First-principles data

compound, case, method, remark, mean Born effective charge of Ti along a [e], mean Born effective charge of Ti along b [e], mean Born effective charge of Ti along c [e], mean Born effective charge of Ta along a [e], mean Born effective charge of Ta along b [e], mean Born effective charge of Ta along c [e]
Ruddlesden-Popper Sr5Ti4O13 with 2 Sr replaced by K and 2 Ti replaced by Ta per 2 formula units, "lowest-energy arrangement among those sampled, no residual stress, space group C2, a ≤ b on the ideal Ruddlesden-Popper lattice", PBEsol on r2SCAN+rVV10 geometries, not checked against measurements, 6.89, 6.89, 5.62, 7.80, 7.81, 6.56